Calculated properties

crystal & method & remark & valence offset (film less substrate) [eV] & conduction offset (film less substrate) [eV] \\
\hline
Fm$\bar{3}$m CaO (100)/P$\bar{3}$m1 CaMg$_2$N$_2$ (10$\bar{1}$1) stack & r²SCAN+rVV10 with HSE06 band edges & - & -1.91 & 0.0935 \\
F$\bar{4}$3m ZnTe (111)B/R$\bar{3}$m Bi$_2$Te$_3$ (0001) stack & r²SCAN+rVV10 with HSE06 band edges & - & 1.05 & 2.82 \\
P4$_1$2$_1$2 SiO$_2$ (100)/Ia$\bar{3}$ Sc$_2$O$_3$ (110) stack & r²SCAN+rVV10 with HSE06 band edges & - & -0.887 & 0.983 \\
P6$_3$mc BeO (0001)A/P4$_2$/mnm MgF$_2$ (101) stack, coincidence cell 4 & r²SCAN+rVV10 with HSE06 band edges & - & 1.78 & 1.74 \\
Fm$\bar{3}$m SnF$_3$ (111)/R$\bar{3}$m KPrO$_2$ (0001) stack & r²SCAN+rVV10 with HSE06 band edges & 4f levels left out & -0.648 & -1.70 \\
Fm$\bar{3}$m LiF (100)/P2$_1$3 ZrOS (100) stack, coincidence cell 2 & r²SCAN+rVV10 with HSE06 band edges & - & -4.62 & 3.74 \\
Fm-3m LiF(100) on P-4m2 InGaP2(001) [zincblende (100)] & r²SCAN+rVV10 with HSE06 band edges & - & -5.38 & 4.69 \\
P6$_3$mc ZnO (11$\bar{2}$0)/P2/c GdTaO$_4$ (001) stack & r²SCAN+rVV10 with HSE06 band edges & 4f levels left out & 0.404 & -2.68 \\
P6$_3$mc CdBr$_2$ (0001) [4H polytype]/Pnma SrGd$_2$O$_4$ (001) stack & r²SCAN+rVV10 with HSE06 band edges & 4f levels left out & -1.83 & -3.03 \\
I$\bar{4}$2d AgAlS$_2$ (101)/I4/mmm Ba$_2$ZnN$_2$ (001) stack & r²SCAN+rVV10 with HSE06 band edges & - & -2.38 & -0.372 \\
P63/mmc BN(0001) on P21 Te2O5(100) & r²SCAN+rVV10 with HSE06 band edges & - & 2.03 & 4.22 \\
Pm$\bar{3}$m Ca$_3$PN (100)/I4/mmm Ca$_4$As$_2$O (001) stack, coincidence cell 2 & r²SCAN+rVV10 with HSE06 band edges & - & 1.23 & 0.984 \\
R-3 CrCl3(0001) on R-3m NiCl2(0001) & r²SCAN+rVV10 with HSE06 band edges & - & -0.206 & -0.527 \\
I4$_1$/amd TiO$_2$ (112)/P$\bar{4}$m2 Ga$_2$AsP (112) [zincblende (110)] stack, coincidence cell 2 & r²SCAN+rVV10 with HSE06 band edges & - & -3.33 & -1.49 \\
Fm-3m LiBr(100) on I-42d CuGaSe2(110), fit 2 & r²SCAN+rVV10 with HSE06 band edges & - & -2.04 & 2.73 \\
P4$_2$/mnm FeGa$_3$ (101)/Pnma LaYO$_3$ (001) stack & r²SCAN+rVV10 with HSE06 band edges & - & 3.07 & -2.37 \\
Fm$\bar{3}$m LiBr (100)/P6$_3$mc CdSe (10$\bar{1}$0) stack & r²SCAN+rVV10 with HSE06 band edges & - & -1.33 & 3.35 \\
Fm-3m LiF(100) on Fd-3m ZnGa2O4(100), fit 2 & r²SCAN+rVV10 with HSE06 band edges & - & -0.584 & 6.85 \\
Fm-3m Na2S(110) on F-43m BN(110) & r²SCAN+rVV10 with HSE06 band edges & - & 0.416 & -1.79 \\
Pnma SrCO3(001) on I41/a SrAu2O4(100) & r²SCAN+rVV10 with HSE06 band edges & - & -0.928 & 2.35 \\
Fm$\bar{3}$m KCl (100)/Pca2$_1$ ZrO$_2$ (100) stack & r²SCAN+rVV10 with HSE06 band edges & - & -0.169 & 0.924 \\
Fm$\bar{3}$m BaO (100)/R$\bar{3}$m Ba$_3$P$_2$O$_8$ (01$\bar{1}$5) stack & r²SCAN+rVV10 with HSE06 band edges & - & 2.17 & -1.67 \\
P42/nmc ZrO2(100) on C2/c PrNbO4(010) & r²SCAN+rVV10 with HSE06 band edges & 4f levels left out & 0.795 & 1.25 \\
Fm$\bar{3}$m NaCl (110)/P$\bar{4}$3m Cu$_3$VSe$_4$ (110) stack, coincidence cell 2 & r²SCAN+rVV10 with HSE06 band edges & - & -3.08 & 1.91 \\